| Formula | Space group | System | Functional | Remark | Direction-averaged residual resistivity per atomic percent in the dilute limit [μΩ cm per at.%] |
|---|---|---|---|---|---|
| Pd$_{2}$Al$_{3}$ | P$\bar{3}$m1 | N at a vacancy of Pd near Pd on Al's site, replacing a single Al atom at Wyckoff position 2d | PBEsol + defect scattering theory | not checked against measurements | 34.7 |
| lutetium monosilicide | Cmcm | off-center Cl on the Lu site | PBEsol + defect scattering theory | not checked against measurements; another form may be the real one | 68.7 |
| Al$_{8}$Mo$_{3}$ | C2/m | vacancy-C pair ($\mathrm{V_{Al}}$–$\mathrm{C_{i}}$), Al vacancy on Wyckoff 4i, NN Al at 2.68 Å, β = 101° | PBEsol + defect scattering theory | not checked against measurements; only the initial slope, as a whole at.% may add far less; may not be converged with the cell's size; it's magnetic in only some functionals; may not be converged with the k-points | 5090 |
| Al$_{6}$Re | Cmcm | rearranged defect originating from C_Al, started at the Al 8e position | RPBE + defect scattering theory | not checked against measurements; only the initial slope, as a whole at.% may add far less; a host atom left its site as it relaxed; another form has nearly the same energy | 101 |